Computed values

Mg₅LaY₂ (I4/mmm), neutral boron interstitial (Bᵢ), 40 atoms per supercell by optB88-vdW -> density of states within about 0.4 eV of the Fermi energy 0.681 states/eV per atom
infinite-layer CaCuO₂, cadmium incorporated on the copper sublattice (CdCu), sublattice concentration 1/8 by DFT-r2SCAN -> density of states within about 0.4 eV of the Fermi energy 0.157 states/eV per atom
Pd₃AuBi₂Sb₆ (R3̄) by DFT-PBEsol -> density of states within about 0.4 eV of the Fermi energy 0.409 states/eV per atom
MgAg₆Bi (P6̄m2), cadmium incorporated on the magnesium sublattice (CdMg), sublattice concentration 1/6 by DFT-PBEsol -> density of states within about 0.4 eV of the Fermi energy 0.315 states/eV per atom